Simulation summary

We ran LAK on r2SCAN geometries on an O atom (bonded to 1 In, 1 Ga and 1 Zn; 2.51 Å from the defect) at interstitial H (charge +1; as a hydroxyl; nearest metals Zn at 2.4 Å, Zn at 2.5 Å, Zn at 2.7 Å, Zn at 2.8 Å and Ga at 3.1 Å) in amorphous In-Ga-Zn oxide (In:Ga:Zn = 3:1:2) (remark: such values missed their lab check; a learned potential made the glass) and found that its C_Q(¹⁷O) is 4.52 MHz. When an O atom (bonded to 1 In and 3 Zn at 1.93 to 2.21 Å) in amorphous In-Ga-Zn-O (In:Ga:Zn = 2:1:3) (defect-free, quenched sample 6) is calculated with r2SCAN with semicore states (remark: such values missed their lab check; a learned potential made the glass), the C_Q(¹⁷O) is 3.84 MHz. When an O atom (bonded to 3 Ga; 3.89 Å from the defect) at interstitial H (charge -1; as a hydroxyl; nearest metals Ga at 2.4 Å, Ga at 2.4 Å, Ga at 2.6 Å, Ga at 2.6 Å and Ga at 2.6 Å) in amorphous Ga2O3 is calculated with r2SCAN (remark: such values missed their lab check; a learned potential made the glass; metals trap two of the electrons; includes a lasting rearrangement of the glass), the C_Q(¹⁷O) is 5.00 MHz and the asymmetry η$_Q$ of the quadrupole coupling tensor is 0.34. We ran HSE06 on r2SCAN geometries on an O atom (bonded to 4 Zn; 3.96 Å from the defect) at interstitial H (charge -1; as a hydroxyl; nearest metals Zn at 2.4 Å, Zn at 2.5 Å, Zn at 2.5 Å, Ga at 2.5 Å and Zn at 2.9 Å) in amorphous In-Ga-Zn-O (In:Ga:Zn = 1:1:2) (remark: such values missed their lab check; a learned potential made the glass; it may ionize in a larger cell; metals trap two of the electrons, and in HSE06 such forms are almost never as stable as charge +1) and found that its C_Q(¹⁷O) is -1.97 MHz. When an O atom (bonded to 2 In and 2 Zn; 2.68 Å from the defect) at an O vacancy holding one H (charge +1; as H on metal; the missing O was bonded to 2 In and 2 Zn; nearest metals Zn at 1.9 Å, In at 2.3 Å, Zn at 2.6 Å, In at 2.7 Å and Zn at 3.1 Å) in a-In-Zn-O (cation ratio In:Zn = 1:2) is calculated with HSE06 on r2SCAN geometries (remark: such values missed their lab check; a learned potential made the glass), the C_Q(¹⁷O) is -1.75 MHz. When an O atom (bonded to 2 Ga and 1 Zn; 2.98 Å from the defect) (the lower in coupling of 2 such) at an O vacancy holding one H (charge +1; as H on metal; the missing O was bonded to 2 Ga and 1 Zn; nearest metals Ga at 1.9 Å, Ga at 1.9 Å, Zn at 2.3 Å, Zn at 3.6 Å and Zn at 3.7 Å) in amorphous In-Ga-Zn oxide (In:Ga:Zn = 1:4:1) is calculated with LAK on r2SCAN geometries (remark: such values missed their lab check; a learned potential made the glass), the C_Q(¹⁷O) is 4.32 MHz. We ran LAK on r2SCAN geometries on an O atom (bonded to 2 Ga and 2 Zn at 1.86 to 2.22 Å) in a-Ga-Zn-O (cation ratio Ga:Zn = 1:1) (defect-free, quenched sample 7) (remark: such values missed their lab check; a learned potential made the glass) and found that its C_Q(¹⁷O) is -2.88 MHz. We ran r2SCAN with semicore states on an O atom (bonded to 1 Ga and 3 Zn at 1.82 to 2.13 Å) in a-Ga-Zn-O (cation ratio Ga:Zn = 1:5) (defect-free, quenched sample 3) (remark: such values missed their lab check; a learned potential made the glass) and found that its C_Q(¹⁷O) is -1.73 MHz. We ran LAK on r2SCAN geometries on an O atom (bonded to 1 In and 2 Ga; 3.90 Å from the defect) at an O vacancy with one H 4.1 Å away (charge +1; as H on metal; the missing O was bonded to 3 Ga; the metals nearest to the vacant site are Ga at 2.2 Å, Ga at 2.6 Å, Ga at 2.9 Å, Ga at 3.1 Å and Ga at 3.1 Å) in a-In-Ga-O (cation ratio In:Ga = 1:5) (remark: such values missed their lab check; a learned potential made the glass) and found that its C_Q(¹⁷O) is 5.94 MHz. When an O atom (bonded to 2 In and 2 Zn; 1.93 Å from the defect) at interstitial H (charge -1; as a hydroxyl; nearest metals Zn at 2.5 Å, Zn at 2.6 Å, Zn at 2.7 Å, Zn at 2.7 Å and Zn at 2.8 Å) in a-In-Zn-O (cation ratio In:Zn = 1:3) is calculated with LAK on r2SCAN geometries (remark: such values missed their lab check; a learned potential made the glass; it may ionize in a larger cell; metals trap two of the electrons, and in HSE06 such forms are almost never as stable as charge +1; includes a lasting rearrangement of the glass), the C_Q(¹⁷O) is 2.92 MHz. We ran LAK on r2SCAN geometries on an O atom (bonded to 1 In, 1 Ga and 1 Zn; 3.08 Å from the defect) at an O vacancy (charge +2; the missing O was bonded to 2 In, 1 Ga and 1 Zn; nearest metals In at 2.1 Å, Ga at 2.4 Å, In at 2.7 Å, Zn at 2.7 Å and In at 3.5 Å) in amorphous In-Ga-Zn oxide (In:Ga:Zn = 2:1:1) (remark: such values missed their lab check; a learned potential made the glass) and found that its C_Q(¹⁷O) is 4.61 MHz. When an O atom (bonded to 1 Ga and 3 Zn at 1.85 to 2.08 Å) in amorphous In-Ga-Zn-O (In:Ga:Zn = 1:3:6) (defect-free, quenched sample 5) is calculated with r2SCAN with semicore states (remark: such values missed their lab check; a learned potential made the glass), the C_Q(¹⁷O) is -3.46 MHz. When an O atom (bonded to 4 Zn at 1.94 to 2.05 Å) in a-Ga-Zn-O (cation ratio Ga:Zn = 1:2) (defect-free, quenched sample 7) is calculated with LAK on r2SCAN geometries (remark: such values missed their lab check; a learned potential made the glass; the sign means little, as η is near 1), the C_Q(¹⁷O) is -2.88 MHz. We ran r2SCAN with semicore states on an O atom (bonded to 2 In and 1 Ga at 1.83 to 2.12 Å) in amorphous In-Ga-Zn-O (In:Ga:Zn = 1:2:1) (defect-free, quenched sample 7) (remark: such values missed their lab check; a learned potential made the glass) and found that its C_Q(¹⁷O) is 5.03 MHz. We ran LAK on r2SCAN geometries on an O atom (bonded to 2 In and 1 Ga; 2.85 Å from the defect) at interstitial H (charge -1; as a hydroxyl; nearest metals Ga at 2.3 Å, Ga at 2.5 Å, In at 2.6 Å, Ga at 2.6 Å and In at 2.9 Å) in a-In-Ga-O (cation ratio In:Ga = 1:1) (remark: such values missed their lab check; a learned potential made the glass; metals trap two of the electrons, and in HSE06 such forms are almost never as stable as charge +1; includes a lasting rearrangement of the glass) and found that its C_Q(¹⁷O) is 4.45 MHz. When an O atom (bonded to 4 In; 2.50 Å from the defect) at an O vacancy with one H 2.8 Å away (charge -1; as H on metal; the missing O was bonded to 3 In; the metals nearest to the vacant site are In at 1.5 Å, In at 1.9 Å, In at 2.3 Å, In at 2.8 Å and In at 3.4 Å) in amorphous In-Zn oxide (In:Zn = 5:1) is calculated with HSE06 on r2SCAN geometries (remark: such values missed their lab check; a learned potential made the glass; metals trap two of the electrons, and in HSE06 such forms are almost never as stable as charge +1), the C_Q(¹⁷O) is -1.98 MHz. We ran HSE06 on r2SCAN geometries on an O atom (bonded to 3 Zn; to 4 Zn without the defect; 2.98 Å from the defect) at interstitial H (charge -1; as H on metal; nearest metals Zn at 1.6 Å, Zn at 1.7 Å, Zn at 2.4 Å, Zn at 2.5 Å and In at 3.1 Å) in amorphous In-Zn oxide (In:Zn = 1:5) (remark: such values missed their lab check; a learned potential made the glass; usually not the lowest form at this charge) and found that its C_Q(¹⁷O) is -4.13 MHz. When an O atom (bonded to 1 Ga and 2 Zn; 3.60 Å from the defect) at an O vacancy (charge +2; the missing O was bonded to 2 Ga and 1 Zn; nearest metals Zn at 2.2 Å, Ga at 2.9 Å, Ga at 3.4 Å, Ga at 3.4 Å and Zn at 3.4 Å) in a-Ga-Zn-O (cation ratio Ga:Zn = 2:1) is calculated with HSE06 on r2SCAN geometries (remark: such values missed their lab check; a learned potential made the glass; includes a lasting rearrangement of the glass; the sign means little, as η is near 1), the C_Q(¹⁷O) is 4.98 MHz. When an O atom (bonded to 1 In and 2 Ga at 1.83 to 2.14 Å) (the lower in coupling of 2 such) in amorphous In-Ga oxide (In:Ga = 1:2) (defect-free, quenched sample 8) is calculated with LAK on r2SCAN geometries (remark: such values missed their lab check; a learned potential made the glass), the C_Q(¹⁷O) is 5.29 MHz. We ran LAK on r2SCAN geometries on an O atom (bonded to 4 In; 2.28 Å from the defect) at an O vacancy (charge +2; the missing O was bonded to 4 In; nearest metals In at 2.2 Å, In at 2.4 Å, In at 2.7 Å, In at 2.8 Å and In at 3.5 Å) in amorphous In-Ga-Zn-O (In:Ga:Zn = 10:1:1) (remark: such values missed their lab check; a learned potential made the glass; the sign means little, as η is near 1) and found that its C_Q(¹⁷O) is 1.39 MHz. We ran r2SCAN with semicore states on an O atom (bonded to 4 In at 2.13 to 2.23 Å) in a-In-Ga-O (cation ratio In:Ga = 2:1) (defect-free, quenched sample 7) (remark: such values missed their lab check; a learned potential made the glass) and found that its C_Q(¹⁷O) is -2.46 MHz. We ran HSE06 on r2SCAN geometries on an O atom (neighbours In at 2.11 Å (which has 5 O), In at 2.13 Å (5 O), In at 2.14 Å (5 O), Zn at 2.29 Å (3 O); 3.41 Å from the defect) at an O vacancy holding one H (charge -1; as H on metal; the missing O was bonded to 4 In; nearest metals In at 1.7 Å, In at 2.4 Å, In at 2.5 Å, In at 2.5 Å and Zn at 2.8 Å) in amorphous In-Zn oxide (In:Zn = 2:1) (remark: such values missed their lab check; a learned potential made the glass; it may ionize in a larger cell; metals trap two of the electrons, and in HSE06 such forms are almost never as stable as charge +1; includes a lasting rearrangement of the glass) and found that its C_Q(¹⁷O) is 3.67 MHz and its asymmetry η$_Q$ of the quadrupole coupling tensor is 0.65. We ran HSE06 on r2SCAN geometries on an O atom (bonded to 3 In; 3.90 Å from the defect) at two interstitial H from a split H2 (charge 0; as one H on metal and a hydroxyl; the metals nearest to either H are In at 1.7 Å, In at 2.7 Å, In at 2.8 Å, In at 2.9 Å and In at 3.2 Å) in amorphous In$_2$O$_3$ (remark: such values missed their lab check; a learned potential made the glass; includes a lasting rearrangement of the glass) and found that its C_Q(¹⁷O) is 6.36 MHz. When an O atom (bonded to 1 In and 2 Zn; 3.27 Å from the defect) at an O vacancy holding one H (charge -1; as H on metal; the missing O was bonded to 1 In and 2 Zn; nearest metals Zn at 1.7 Å, Zn at 1.9 Å, In at 2.1 Å, Zn at 3.3 Å and Zn at 3.5 Å) in a-In-Zn-O (cation ratio In:Zn = 1:1) is calculated with LAK on r2SCAN geometries (remark: such values missed their lab check; a learned potential made the glass; it may ionize in a larger cell; metals trap two of the electrons, and in HSE06 such forms are almost never as stable as charge +1), the C_Q(¹⁷O) is 4.47 MHz.